First-principles data

At the r2SCAN level, Y_B in zinc-blende boron nitride (neutral charge state) shows a d(Y–N) for the 4 closest N atoms of 1.98 Å and a stretching force constant between yttrium and each of its 4 nearest nitrogen atoms of 25.8 eV/Å².
According to HSE06, Y_Al in wurtzite aluminium nitride in #186 (neutral charge state) has a d(Y–N) for the 3 closest N atoms of 2.13 Å, a stretching force constant between yttrium and each of its 3 nearest nitrogen atoms of 12.5 eV/Å², a 4th shortest Y–N interatomic distance of 2.19 Å and an Y–N stretching force constant for the 4th nearest N atom of 9.3 eV/Å².